Calculated properties

When MoOI(ads) on Mo(110) is calculated with r²SCAN+rVV10//rev-vdW-DF2 (remark: the same calculation in rev-vdW-DF2 missed its lab check), the chemisorption or physisorption energy (negative if bound) is -6.62 eV and the formation energy taking Mo(s), HI(g), H2O(g) and H2(g) as the reference states is -3.39 eV.

When BuSH adsorbed on bare RuAl(110) (intact molecule, surface coverage 1.00 nm^-2) is calculated with r²SCAN+rVV10 (remark: this method missed its lab check; at best metastable, as a reacted form is lower in r2SCAN+rVV10), the E_slab+ads − E_slab − E_ads,free is -2.01 eV.